{"compound": "ordered TiIn₀.₈Ga₀.₂", "space_group": "#123", "method": "rSCAN", "N(E) within ~0.2 eV of EF [states/eV per atom]": 0.733}
{"compound": "TiTa4Co5", "space_group": "P4/mmm", "method": "PBEsol", "mass per unit volume [g/cm3]": 13.21, "mean nearest-neighbour distance [Å]": 2.586, "a [Å]": 2.797, "c [Å]": 17.14, "average Co-site bond length (8 nearest neighbors) [Å]": 2.619}